Calculated properties

Crystal, System, Method, Wiberg bond order from lanthanum to the ligand's phenolic O, Smallest Wiberg bond order among the La–OH2 bonds, Largest Wiberg index between lanthanum and any aqua ligand
La(C₆H₅O₂)(H₂O)₈²⁺ (aq), "tricapped trigonal prismatic, singlet, ligand bound by 1 phenolic O, protonated at phenolic O; ligand, in any protonation state: catecholate", ωB97M-V/SMD//B3LYP-D4 with no outer waters, 0.44, 0.16, 0.25